DFT results

According to r2SCAN+U+rVV10, NbMoCl₇ [C2/m] has a calculated least direct gap of 0.54 eV. At the r2SCANh level, HfW₂O₈ [C2/c] shows a calculated least direct gap of 4.62 eV, a calculated band gap with spin-orbit coupling of 4.49 eV, a density of 7.84 g/cm³ and an energy above competing phases of 25 meV/atom.